Simulation summary

Task: estimate the r²SCAN+SOC result for ordered Sn₀.₁₂₅Ge₀.₆₈₇₅Si₀.₁₈₇₅ (Pm, #6).
Answer: theoretical electronic gap between occupied and empty levels 0.029 eV

Task: estimate the DFT (LDA) result for Si31Cl (R3m).
Answer: theoretical electronic gap between occupied and empty levels 0.000 eV

Q: What does DFT (r2SCAN) give for bismuth at the tin position (site 2 of 3) in ordered Sn₀.₅Ge₀.₅Te (C2, #5) (substituted fraction x = 1/9)?
A: The theoretical electronic gap between occupied and empty levels is 0.000 eV.

Task: estimate the hybrid DFT (HSE06) result for a neutral native silver interstitial in AgCsRbSb (P2₁/m, #11) (32-atom supercell).
Answer: theoretical electronic gap between occupied and empty levels 0.000 eV

Task: estimate the N12 result for carbon at the nitrogen position in Al₂Ga₄N₃P₃ (R3, #146) (substituted fraction x = 1/6).
Answer: theoretical electronic gap between occupied and empty levels 0.000 eV

Q: What does DD-r²SCANH give for the neutral magnesium vacancy (site 3 of 4) in ordered Mg₀.₈₇₅Zn₀.₁₂₅O (Pmmm, #47) (32-atom supercell) (remark: doubtful: the moment doesn't fit the electron count, so bands are partly filled on this k-mesh)?
A: The theoretical electronic gap between occupied and empty levels is 0.000 eV, the total spin moment ms of the cell is 1 Bohr magnetons and the largest on-site spin moment is 0.124 Bohr magnetons.

Q: What does SCAN0 give for Mn₂O₆SnZn (R3, #146)?
A: The theoretical electronic gap between occupied and empty levels is 2.200 eV and the largest on-site spin moment is 4.502 Bohr magnetons.

Q: What does DFT (LDA) give for the neutral silicon vacancy in Ge₁₁Si (C2, #5) (48-atom supercell)?
A: The theoretical electronic gap between occupied and empty levels is 0.000 eV.